Simulation summary

Compound  Space group  System  Functional  Smallest-magnitude principal component of the carbon-13 HFC tensor [MHz]  Middle principal component of the carbon-13 HFC tensor (ordered by magnitude) [MHz]  Principal ¹³C hyperfine coupling constant of largest magnitude [MHz]  Core-polarization contribution to the ¹³C isotropic hyperfine coupling constant [MHz]
3C-SiC  F4̄3m, #216  interstitial N atom, 3C polytype, charge 0, spin 1/2, about C2v symmetry, nucleus: C with 4 Si at 1.90 to 1.92 Å, 3.08 Å from the atom with the most spin, mean of 2 alike  hybrid DFT (HSE06)  4.10  4.29  7.31  -0.41
diamond (C)  -  F at a substitutional site, charge -1, spin 1, about C3v symmetry, nucleus: C with 4 C at 1.54 to 1.55 Å, 2.51 Å from the atom with the most spin, mean of 3 alike  hybrid DFT (HSE06)  5.63  7.79  7.83  -0.95